C10H14N2O4S (P-1) by r2SCAN+rVV10 => average volume per atom 10 Å³/atom
Fr5InCl6 (C2/m) by r2SCAN+rVV10 => average volume per atom 42 Å³/atom